{"formula": "Ta2W5Mo", "sg": "Pbam", "xc": "DFT-r2SCAN", "DOS(EF) (with SOC) [per eV per atom]": 0.36}
{"formula": "B4Ir4Y", "sg": "P4_2/n, no. 86", "xc": "DFT-r2SCAN", "DOS(EF) (with SOC) [per eV per atom]": 0.25, "E_coh with spin-orbit coupling [eV per atom]": 6.65}